Simulation summary

monoclinic Na₃Co₂PdO₆ (C2) | r2SCAN+U | average electron effective mass 3.20 mₑ